FrTl3I4 [Cmmm], neutral thallium-site vacancy (site 1 of 2), supercell size: 32 atoms; r²SCAN; total magnetization of the cell: 1 Bohr magnetons; maximum spin magnetic moment on a single atom: 0.101 Bohr magnetons
In2Ga2SSe3 [P3m1], manganese dopant on an indium site (next to 1 In and 3 S), substitution level 1/8; LDA; total magnetization of the cell: 4 Bohr magnetons; maximum spin magnetic moment on a single atom: 4.063 Bohr magnetons
layered LiRhO2, neutral rhodium-site vacancy, supercell size: 28 atoms; Hartree-Fock; total magnetization of the cell: 3 Bohr magnetons
Ni2GeO4 [I41/amd], Si substituting for Ge, 1 in 4; SOGGA; total magnetization of the cell: 16 Bohr magnetons; maximum spin magnetic moment on a single atom: 1.544 Bohr magnetons
cubic trihafnium tetranitride [I-43d], manganese dopant on a hafnium site, substitution level 1/12; r2SCAN+rVV10 (remark: doubtful: the moment doesn't fit the electron count, so bands are partly filled on this k-mesh); total magnetization of the cell: 3.913 Bohr magnetons; maximum spin magnetic moment on a single atom: 3.494 Bohr magnetons
Zn2Si33C35 [P1], middle pair; r²SCAN; total magnetization of the cell: 3.903 Bohr magnetons; maximum spin magnetic moment on a single atom: 0.319 Bohr magnetons; pair interaction energy (negative = attractive): -0.171 eV
CoNiZnGe [F-43m], neutral Ge-on-Co antisite, 32-atom cell; PBEsol (remark: doubtful); total magnetization of the cell: 0.000 Bohr magnetons
antifluorite dimagnesium silicide, molybdenum dopant on a magnesium site, substitution level 1/16; PBEsol (remark: doubtful); total magnetization of the cell: 1.925 Bohr magnetons; maximum spin magnetic moment on a single atom: 0.885 Bohr magnetons
zincblende indium(III) nitride, rhenium dopant on an indium site, substitution level 1/16; r2SCAN+rVV10 (remark: doubtful: the moment doesn't fit the electron count, so bands are partly filled on this k-mesh); total magnetization of the cell: 1.407 Bohr magnetons; maximum spin magnetic moment on a single atom: 0.766 Bohr magnetons
ordered GaTe0.5Se0.5 [P-6m2], antimony dopant on a tellurium site, substitution level 1/8; PBEsol+D3(BJ) (remark: doubtful); total magnetization of the cell: 0.074 Bohr magnetons; maximum spin magnetic moment on a single atom: 0.004 Bohr magnetons
rock-salt CdS [Fm-3m], V substituting for Cd, 3.7% V; revPBE0; total magnetization of the cell: 3 Bohr magnetons; maximum spin magnetic moment on a single atom: 2.691 Bohr magnetons
D019 trititanium aluminide, silver dopant on a titanium site, substitution level 1/18; PBEsol (remark: doubtful); total magnetization of the cell: 0.216 Bohr magnetons; maximum spin magnetic moment on a single atom: 0.019 Bohr magnetons
Rb2LiVF6 [Fm-3m], cobalt dopant on a vanadium site, substitution level 1/4; r²SCAN; total magnetization of the cell: 8.627 Bohr magnetons; maximum spin magnetic moment on a single atom: 2.918 Bohr magnetons
2H-tungsten disulphide, cobalt dopant on a tungsten site, substitution level 1/8; DD-RSH-CAM (remark: doubtful); total magnetization of the cell: 3 Bohr magnetons
MgZn3Se4 [P-43m], neutral Mg vacancy, 32-atom cell; LDA (remark: doubtful: the moment doesn't fit the electron count, so bands are partly filled on this k-mesh); total magnetization of the cell: 0.809 Bohr magnetons; maximum spin magnetic moment on a single atom: 0.128 Bohr magnetons
Ruddlesden-Popper Ba2ZrO4 [I4/mmm], As substituting for O (next to 2 Zr), 1 in 20; TASK; total magnetization of the cell: 1 Bohr magnetons; maximum spin magnetic moment on a single atom: 0.388 Bohr magnetons
wurtzite MgTe [P63mc], Ge substituting for Te, 1 in 18; LDA; total magnetization of the cell: 2 Bohr magnetons; maximum spin magnetic moment on a single atom: 0.289 Bohr magnetons
gallium orthoniobate [I-4], molybdenum dopant on a niobium site, substitution level 1/4; PBEsol; total magnetization of the cell: 1 Bohr magnetons
ThNAt [P4/nmm], germanium dopant on a nitrogen site, substitution level 1/8; r2SCAN+D3(BJ); total magnetization of the cell: 1 Bohr magnetons; maximum spin magnetic moment on a single atom: 0.316 Bohr magnetons
graţianite (MnBi2S4), neutral sulfur-on-manganese antisite (site 1 of 2), supercell size: 28 atoms; r2SCAN+rVV10 (remark: not the ground state); total magnetization of the cell: 13 Bohr magnetons; maximum spin magnetic moment on a single atom: 4.387 Bohr magnetons
K2FeO6I [Fm-3m], neutral iron-site vacancy, supercell size: 40 atoms; r2SCAN+rVV10 (remark: not the ground state); total magnetization of the cell: 18 Bohr magnetons; maximum spin magnetic moment on a single atom: 4.012 Bohr magnetons
La2ScFeO6 [P-1], neutral Li interstitial, 30-atom cell; r2SCAN+rVV10 (remark: not the ground state); total magnetization of the cell: 14 Bohr magnetons; maximum spin magnetic moment on a single atom: 3.894 Bohr magnetons
Cu3NbS3Se [R3m], cobalt dopant on a copper site, substitution level 1/12; LDA; total magnetization of the cell: 2 Bohr magnetons; maximum spin magnetic moment on a single atom: 1.561 Bohr magnetons
Mg3Zn4S2Se5 [R3m], neutral Zn vacancy (site 3 of 4), 42-atom cell; SOGGA11 (remark: doubtful: the moment doesn't fit the electron count, so bands are partly filled on this k-mesh); total magnetization of the cell: 1 Bohr magnetons; maximum spin magnetic moment on a single atom: 0.180 Bohr magnetons